First-principles data

In3Al6B2C (#12)
functional: r²SCAN
transverse speed of sound in a polycrystal: 2.751 km/s
elastic Debye temperature: 352.2 K

Nb3Ag intermetallic (#225)
functional: DFT-LDA
transverse speed of sound in a polycrystal: 2.047 km/s
elastic Debye temperature: 268.0 K

CuIrPt2Ni4Al8 (#12)
functional: PET-OMat-S (machine-learned potential)
transverse speed of sound in a polycrystal: 2.181 km/s
elastic Debye temperature: 310.6 K

TaNbW2Co6Ni6 (#44)
functional: PET-OMat-S (machine-learned potential)
transverse speed of sound in a polycrystal: 3.061 km/s
elastic Debye temperature: 445.8 K

ScGaSi2O7 (#5)
functional: GGA-PBEsol
transverse speed of sound in a polycrystal: 4.253 km/s
elastic Debye temperature: 639.6 K

CuNi3V4O14 (copper nickel vanadium oxide) (#1)
functional: MACE-MPA-0 (machine-learned potential)
transverse speed of sound in a polycrystal: 2.615 km/s
elastic Debye temperature: 362.9 K

Pt2CoNi4Al7 intermetallic (#6)
functional: SevenNet-l3i5 (machine-learned potential)
remark: doubtful: it relaxed to a cell whose proportions differ from the given one's by over 8%
transverse speed of sound in a polycrystal: 2.040 km/s
elastic Debye temperature: 293.8 K

Hf4Zn2In5 intermetallic (#10)
functional: HSE
transverse speed of sound in a polycrystal: 2.433 km/s
elastic Debye temperature: 293.2 K